Pb₂Cs₂Cl₃Br₃ (space group P-4m2), at 4 GPa | PBE+D3(BJ) | hole mass (harmonic mean over directions) 0.143 m_e
KH₂PO₃Te (space group Cm) | SCAN (remark: doubtful) | hole mass (harmonic mean over directions) 1.617 m_e
Sb2S3 (space group R-3m), -1% biaxial strain in the (0001) plane | PBE+D3(BJ) (remark: doubtful: the gap is so narrow that the bands may be inverted) | hole mass (harmonic mean over directions) 0.268 m_e
aluminum niobate (AlNbO₄) (space group P-4m2) | mBJ (remark: doubtful) | hole mass (harmonic mean over directions) 1.214 m_e
In₂AgNaS₄ (space group C2/m) | LDA | hole mass (harmonic mean over directions) 0.839 m_e
Nb₂SnNiO₈ (space group C2/m) | GGA-PBE (remark: doubtful) | hole mass (harmonic mean over directions) 7.180 m_e
CdZn3S4 (space group P3m1), +2% biaxial strain in the (0001) plane, other dimensions held | PW91 | hole mass (harmonic mean over directions) 0.453 m_e
Sr2TiSnO6 (space group P4/mmm), +4.5% shear strain between [110] and [001] | GGA-PBEsol (remark: doubtful) | hole mass (harmonic mean over directions) 1.118 m_e
Cd8S7Se (space group P3m1) | GGA-PBEsol | hole mass (harmonic mean over directions) 0.362 m_e
Ga3Al2N5 (space group R3m) | r²SCAN | hole mass (harmonic mean over directions) 0.578 m_e
LaYO3 (space group P3m1) | mBJ (remark: doubtful) | hole mass (harmonic mean over directions) 1.562 m_e
gallium(III) selenide (Ga₂Se₃) (space group P6₁22), at 4.5 GPa | GGA-PBEsol | hole mass (harmonic mean over directions) 0.515 m_e
NaYGe2O6 (space group P4/mmm), at 4 GPa | revPBE | hole mass (harmonic mean over directions) 1.769 m_e
Ti₃SrBa₂O₉ (space group Cmmm), uniaxial strain ε = -3.6% along [010] | GGA-PBE (remark: doubtful) | hole mass (harmonic mean over directions) 1.199 m_e | energy relative to the unstrained cell 14.74 meV/atom
GeSi₅N₈ (space group Pm), -3% equibiaxial strain in (010), other strain components zero | GGA-PBEsol | hole mass (harmonic mean over directions) 1.002 m_e | energy relative to the unstrained cell 36.71 meV/atom | mean in-plane stress, positive in tension -18.85 GPa
HgCdCl₄ (space group C2/m) | RPBE | hole mass (harmonic mean over directions) 1.312 m_e
SrBaPI (space group R3m) | GGA-PBE (remark: doubtful) | hole mass (harmonic mean over directions) 1.554 m_e
SnSi9 (space group I-4) | revPBE | hole mass (harmonic mean over directions) 0.208 m_e
TaInCa₂O₆ (space group I4/m) | r²SCAN (remark: doubtful) | hole mass (harmonic mean over directions) 5.411 m_e
SnZrS₄, 2D slab, biaxial strain ε∥ = +1% | GGA-PBE | hole mass (harmonic mean over directions) 0.356 m_e | energy relative to the unstrained cell 1.873 meV/atom | mean in-plane stress, positive in tension 0.762 N/m
Bi₂SSeTe, 2D slab | LAK | hole mass (harmonic mean over directions) 0.293 m_e
InSc₃B₂N₆ (space group C2) | GGA-PBEsol (remark: doubtful) | hole mass (harmonic mean over directions) 1.626 m_e
cesium manganese chloride (CsMnCl₃) (space group R-3m), uniaxial strain ε = +1.5% along [1-100] | GGA-PBEsol (remark: not the ground state; doubtful) | hole mass (harmonic mean over directions) 1.406 m_e
PbCsBr₂I (space group Amm2) | r²SCAN | hole mass (harmonic mean over directions) 0.169 m_e